[optB88-vdW] Zn4HgAs3 in P4/mmm: volume = 22.3 Å³/atom